vanadium sulfide VS<sub>2</sub>, 2D sheet | PBEsol | D(E) averaged from about 0.2 eV below to about 0.2 eV above E<sub>F</sub>: 0.678 states/eV per atom | degree of spin polarisation around E<sub>F</sub>: 0.33 % | highest spin magnetic moment among all atomic sites: 0.261 Bohr magnetons
Cu3Au-type Cu<sub>3</sub>Pt, at the lattice parameters of PtNi<sub>3</sub> | LDA | D(E) averaged from about 0.2 eV below to about 0.2 eV above E<sub>F</sub>: 0.452 states/eV per atom